DFT results

formula; functional; dipole moment μ [D]
gaseous PtH(CH3O)(CH3)2; ωB97X-D3(BJ); 1.95